Calculated properties

alpha-quartz GeO2 [P3121], N on O's site next to N on O's site, in its lowest form at each charge by HSE06 (remark: the supercell may bias an open shell's anisotropy; not checked against measurements) → slope of defect formation energy vs. (001) biaxial tensile strain, charge state +1, Fermi level at VBM 130 meV/%, strain sensitivity of the defect formation energy under [100] uniaxial tensile stress, signed minimum over orientations (q = +1, Fermi level at VBM) -12 meV/%, formation energy change per unit tensile strain under [100] uniaxial stress, highest value over orientations, q = +1, EF at the valence band maximum 117 meV/%
an extra Ga atom in amorphous Mo2C, relaxed from the largest voids, mean over sites by RPBE on r2SCAN geometries (remark: not checked against measurements; a learned potential made the glass) → E_sol vs. bulk Ga 1.28 eV
one F atom on suspended 1H-MoS2 monolayer with a closest-spaced top–bottom pair of S vacancies, at the transition state for passing through by rev-vdW-DF2 on r2SCAN+rVV10 geometries (remark: bonds of the sheet break open) → M_tot (spin) 1 μ_B, size of the largest atomic magnetic moment antiparallel to the main moment, integrated over its PAW sphere 0.79 μ_B, largest on-site moment in the PAW sphere, magnitude 0.85 μ_B
monoclinic ZrO2, aluminum–aluminum defect pair (Al_{Zr}–Al_{Zr}), charge -1, spin 1/2, about C1 symmetry, nucleus: Zr with 7 O at 2.09 to 2.25 Å, 4.0 Å from the atom with the most spin by PBEsol on HSE06 geometries (remark: this charge is never the stable one; the isotropic part is numerically unsure by about 3 MHz; the isotropic part lacks core polarization) → a_iso(⁹¹Zr) 0.76 MHz
S vacancy decorated with 2 F atoms in the interfacial region of amorphous HfO2 on monolayer MoS2, 1.5 Å into the monolayer MoS2 from interface 1 by HSE06+D3(BJ) (remark: one site in one model; this method missed its lab check) → isotropic O-17 hyperfine coupling constant of the atom with the largest spin density, charge state +1 -46.8 MHz
Cd substituting for Al at the Σ9 (221)[1-10] symmetric tilt grain boundary in fcc Al, one Cd atom per 0.48 nm² of boundary, pulled along its normal at 0 K with the lateral lattice held, 80-site bicrystal 5.6 Å across at its narrowest with boundaries 14 Å apart, strain counted from the clean bicrystal's length, tension positive by RPBE → normal traction at 13.5% strain 4.7 GPa, normal traction at 15% strain 5.1 GPa
low quartz (SiO2), aluminum–zirconium defect pair (Al_{Si}–Zr_{Si}), charge 0, spin 1/2, about C1 symmetry, nucleus: Si with 4 O at 1.60 to 1.62 Å, 3.46 Å from the atom with the most spin by HSE06 (remark: HSE06, which gave the structure, may spread the hole too far) → spin-up minus spin-down electron count in the atom's Voronoi cell -0.001 electrons, s-orbital spin population in the atom's PAW sphere -0.001 electrons, local p-channel spin population (PAW-sphere projection) -0.002 electrons, d contribution to the site's PAW-sphere spin magnetisation 0.002 electrons
ZnSnO3 (amorphous), reaction Sn-O + H2 → Sn-H + H-O of one molecule with one Sn-O bond, at one 2.09 Å bond picked as typical, with the attacked Sn bonded to 6 O, and the leaving O to 2 Sn and 1 Zn at angles of 98° and 108° to the bond by r2SCAN+rVV10 (remark: barely checked against measurements; a learned potential made the glass; other bonds change too; probably about 0.2 eV too low, to judge by coupled cluster on molecules; the search is unsure in glasses with a metal; reducing the cations instead may be far more favourable) → relative TS energy ΔETS (w.r.t. the gas-phase reactant and guest-free glass) 2.12 eV, activation energy relative to the molecule's lowest-energy state next to the bond 1.34 eV
amorphous In-Zn oxide (In:Zn = 1:5), O atom (of a hydroxyl; neighbours Zn at 1.97 Å (which has 4 O), Zn at 2.01 Å (4 O), Zn at 2.02 Å (4 O); H at 1.032 Å; 1.03 Å from the defect) at interstitial H (charge +1; as a hydroxyl; nearest metals Zn at 2.3 Å, Zn at 2.3 Å, Zn at 2.6 Å, Zn at 2.6 Å and Zn at 2.7 Å) by r2SCAN with half a core hole (remark: such values missed their lab check; a learned potential made the glass) → O K-edge onset energy relative to that of the same atom in the defect-free cell 2.21 eV, O K-edge XANES centroid shift (same atom, with defect minus without) 1.89 eV
niobium interstitial in amorphous Hf41Si11N48, relaxed from the largest voids, mean over sites by r2SCAN (remark: this method missed its lab check; a learned potential made the glass; single hops understate the barrier to diffusion) → minimum single-hop barrier 1.48 eV, saddle-point solution energy of the lowest-barrier hop vs. bulk Nb 2.32 eV
CH2CC adsorbed on Co/Si-terminated CoSi2(110) by rev-vdW-DF2 (remark: this method missed its lab check) → E_f (vs. CH4(g), H2(g)) 4.10 eV
the reaction TaI5* → TaI4* + I* on Si-terminated TaSi2(10-12) precovered with 17.7 Ta per nm², 1.53 nm² cell by optB88-vdW//rev-vdW-DF2 (remark: the same calculation in rev-vdW-DF2 missed its lab check on clean surfaces' barriers; the layer has a lower arrangement that the search missed; the surface itself rearranges; only an estimate, as no saddle converged; a reactant or product has no intact minimum) → TS energy vs. gas-phase reactant -7.83 eV
4H-SiC [P63mc], Be on Si's site next to Sc on Si's site, 4H polytype, charge -1, C1 symmetry, local vibrational mode: the only one, mostly of atoms other than the defect's Be, in a phonon gap by r2SCAN (remark: its lab check passed, but had no case like this; the structure may be metastable in r2SCAN; the structure changed as it relaxed) → ω_harm 702 1/cm, harmonic wavenumber for a supercell of 96 lattice sites with single-k-point sampling 696 1/cm, harmonic frequency with ¹³C replacing one ¹²C atom 1.82 Å from the defect's Be 690 1/cm
missing O atom near the interface of SiO2 on a relaxed Si0.5Ge0.5(001) substrate, 0.0 Å into the amorphous SiO2 from interface 1 by HSE06 (remark: one site in one model; one charge is only metastable; this method missed its lab check) → (0/-1) charge transition level above the VBM of Si0.5Ge0.5 3.38 eV, (0/-2) charge transition level above the VBM of Si0.5Ge0.5 2.28 eV, (-1/-2) charge transition level above the VBM of Si0.5Ge0.5 1.18 eV
pristine am-Al2O3 surface, surface Al atom (bonded to 5 O, and to F of the adsorbate; 0.9 Å below the adsorbate-free surface's top heavy atom) beside reacted WF6 (split into F5W (on Al and O) and F (on Al)), coverage 0.90 per nm² by r2SCAN ΔSCF on r2SCAN+rVV10 geometries (remark: its lab check passed, but had no case like this; one small patch, and a learned potential made the glass; its calibration, in a metal, may not carry over; other products may be lower) → Al 2p3/2 BE (vs. E_vac of the adsorbate-free surface, one-point calibration to experiment) 80.86 eV
aqueous wet-etch step in which HF breaks the Si-Br bond of Si(SiH3)3-Br (a cluster model for silicon previously etched with a halogen), 1 further explicit water, etchant at 1 mol/L, associative path by ωB97M-V/C-PCM//B3LYP-D4 (remark: this method missed its lab check; no saddle was found, so a constrained structure stands in for it; in ωB97M-V/SMD it lies below a neighboring minimum, so is no barrier from that side) → ΔG of TS2 vs. separated reactants (Si–Br cleavage, 25 °C) 45.9 kJ mol⁻¹
parallel-stacked bilayer MgCl2 in the AbC BcA configuration, sites lettered from the bottom, anions in capitals by rev-vdW-DF2 with spin-orbit coupling (remark: not checked against measurements) → top of the valence band at 0.20 of the distance from Γ to M referred to the vacuum level above -8.307 eV, VBM weight on layer 1 from the bottom 50 %, VBM weight on layer 2 from the bottom 50 %, conduction band edge at Γ with respect to the vacuum level above the slab -2.556 eV, wavefunction weight on layer 1 from the bottom at the conduction band edge Ec 50 %, wavefunction weight on layer 2 from the bottom at the conduction band edge Ec 50 %
MgZnO2 (Pmc2₁) with 6.25% Sn substitution for Zn (1.3×10²¹ cm⁻³), ordered alloy, periodic array of neutral dopants, at the undoped r2SCAN lattice, no spin-orbit coupling by LAK on r2SCAN geometries (remark: not checked against measurements; one dopant per cell can't show mixed charge states) → number of delocalized host-band carriers per dopant atom 0.00
thermal ALD of MoSi2 on Si-terminated hexagonal MoSi2(10-11) from MoH2Cp2, then SiHCl3, then H2, doses: 10 Pa for 2 s then 100 Pa for 10 s then 100 Pa for 10 s, with 5 s purges by a mean-field microkinetic model on optB88-vdW//rev-vdW-DF2 (worse than guessing on published processes) (remark: this model missed its lab check; growth from the precursor alone may be false; the model has no sink for the precursor's carbon, so any that stays limits growth; some by-products' volatility is assumed; no growth of MoSi2, with solid C favoured; that may be false, as this functional puts deposition too far uphill; not yet steady) → net Mo growth per cycle at 300 °C 0.0085 atoms/nm², net Si growth per cycle at 300 °C 0.00 atoms/nm²
a-InGaZnO (In:Ga:Zn = 3:1:2), Zn atom (neighbours O at 1.88, 1.93, 1.99 and 2.11 Å; nearest metal Ga at 3.14 Å; 2.43 Å from the defect) at interstitial H (charge +1; as a hydroxyl; nearest metals Zn at 2.4 Å, In at 2.5 Å, Zn at 2.7 Å, In at 2.8 Å and Ga at 2.8 Å) by LAK ΔSCF on r2SCAN geometries (remark: not checked against measurements; a learned potential made the glass; without the cell's charged background, about 0.2 eV higher per unit of positive charge) → ΔEB(Zn 2p) with respect to the pristine-film Zn average 0.45 eV
cubic Y2O3 [Ia-3], Ge on Y's site next to a vacancy of O, in its lowest form at each charge by HSE06 (remark: not checked against measurements) → V_rel (q = -1, EF = VBM) 2.6 Å^3, relaxation volume for q = -1, EF at the CBM -2.0 Å^3, lowest (most negative or least positive) strain derivative of the formation energy among defect orientations, (001) biaxial tension, charge state -1, Fermi level at the valence band maximum -39 meV/%, biaxial strain coefficient of the defect formation energy ((001) plane, tensile positive), highest value over all orientations, charge state -1, Fermi energy at the valence-band edge -16 meV/%, strain sensitivity of the defect formation energy under [110] uniaxial tensile stress, signed minimum over orientations (q = -1, Fermi level at VBM) -58 meV/%, formation energy change per unit tensile strain under [110] uniaxial stress, highest value over orientations, q = -1, EF at the valence band maximum 45 meV/%
subsurface interstitial Cl under the Ni-terminated δ-Ni2Si(100) surface, axes b < a < c, 1.9 Cl atoms/nm², most stable site 2.15 to 4.3 Å deep by rev-vdW-DF2 (remark: a whole plane shifted sideways, so it may depend on the slab's size; metastable, as a structure with a displaced host atom lies over 1 eV lower) → height of the chlorine atom over the uppermost atoms of the pristine surface -4.58 Å, distance between Cl and the closest Ni atom 2.09 Å, distance between Cl and the closest Si atom 2.17 Å, AIM atomic charge q_Cl -0.73 e
ZnBr2/SnSe2 bilayer with CdI2-type ZnBr2 over SnSe2, antiparallel, in AbC AcB stacking, sites lettered from the bottom, anions in capitals, strained to a common lattice by optB86b-vdW (remark: not checked against measurements; sensitive to the choice of valence shells) → interlayer distance between facing atomic planes 3.182 Å
heavily sulfur-doped InN (P63mc, 6.25% of the nitrogen replaced, 2.0×10²¹ dopant atoms/cm³), periodic array of neutral dopants, at the undoped r2SCAN lattice, no spin-orbit coupling by r2SCAN (remark: not checked against measurements) → εF − εc for the undoped host with a jellium background at matched electron concentration 2.067 eV
reaction O2* → 2 O* on Ir(211) precovered with 1.6 MeCp per nm², 1.82 nm² cell by harmonic transition-state theory on rev-vdW-DF2 (remark: this method missed its lab check on clean surfaces' barriers; no saddle was found on the path) → log10 of the reverse rate coefficient in s⁻¹ per surface site at 300 °C, for unit coverages of the reacting species -9.6
H/Si(100)-(2×1) with H-Si-Si-H dimers, etch step (*Si)2(*SiH)SiBr + Br2(g) → (*Si)2SiBr2 + *SiHBr (Br2 breaking the Si-Si dimer bond), 1.18 nm² cell by r2SCAN+rVV10 → dipole change Δμ per cell along the outward surface normal (TS minus starting surface) -0.37 e Å
AlN (amorphous), reaction Al-N + H2S → Al-SH + H-N of one molecule with one Al-N bond, at one 1.81 Å bond picked for a low transition state and for a low product, with the attacked Al bonded to 4 N, and the leaving N to 4 Al at angles of 86°, 109° and 126° to the bond by r2SCAN+rVV10 (remark: this method missed its lab check on reaction energies; a learned potential made the glass; other bonds change too; the search is unsure in glasses with a metal; the attacked bond doesn't fully break) → energy of reaction from the separated gas molecule and glass, negative when energetically favored 0.27 eV
formation of [Ir(C2H3N3)(H2O)5]³⁺ from [Ir(H2O)6]³⁺ and C2H3N3 in water with loss of H2O, ligand, in any protonation state: 1,2,4-triazole by ωB97M-V/SMD//B3LYP-D4 with no outer waters (remark: this method missed its lab check; the method's mean absolute error on like measurements is 9.3 log units) → log K for binding at 25 °C 11.1, ΔG°_rxn(25 °C) -63.4 kJ mol⁻¹
amorphous GaZnO_x (Ga/Zn = 1/5), Zn atom (bonded to 4 O; 3.90 Å from the defect) at interstitial H (charge -1; as H on metal; nearest metals Zn at 1.7 Å, Zn at 1.8 Å, Zn at 2.8 Å, Zn at 3.3 Å and Zn at 3.4 Å) by r2SCAN (remark: such values missed their lab check; a learned potential made the glass; usually not the lowest form at this charge) → ⁶⁷Zn quadrupolar coupling constant C_Q -25.1 MHz, EFG asymmetry parameter η 0.89
Ge(110), with one H on each top Ge atom, after adsorbing 4.4 H per nm², 1.36 nm² cell by r2SCAN+rVV10 (remark: a rebuilt layer, which a real surface needn't reach) → average Bader charge, before surface modification, on surface Ge atoms that receive 1 added H 0.10 e, post-modification mean Bader charge of surface Ge bound to 1 added H 0.41 e, mean interatomic distance, prior to modification, along the Ge–Ge back bonds that stay intact, for surface Ge binding 1 added H 2.443 Å, mean d(Ge–Ge) of intact back bonds, post-modification, surface Ge with 1 added H 2.434 Å
a-InGaZnO (In:Ga:Zn = 2:1:3), O atom (bonded to 1 In, 1 Ga and 1 Zn; to 2 In, 1 Ga and 1 Zn without the defect; 2.98 Å from the defect) at an O vacancy (charge +2; the missing O was bonded to 2 In and 1 Zn; nearest metals Zn at 2.4 Å, Zn at 2.6 Å, In at 2.7 Å, In at 3.0 Å and In at 3.1 Å) by HSE06 on r2SCAN geometries (remark: such values missed their lab check; a learned potential made the glass) → ¹⁷O C_Q 4.01 MHz
S-doped 2H-MoTe2 (P63/mmc, 6.25% of Te sites substituted, 1.6×10²¹ cm⁻³), bulk layered crystal, periodic array of neutral dopants, at the undoped r2SCAN+rVV10 lattice, no spin-orbit coupling by TASK on r2SCAN+rVV10 geometries (remark: not checked against measurements) → doping-induced shift of the lowest level of the split conduction band edge -0.143 eV, unfolding weight of the lowest-energy CBM sublevel 15 %, shift of the second-lowest split CBM level upon doping 0.074 eV, spectral weight (split conduction band edge, 2nd-lowest level) 79 %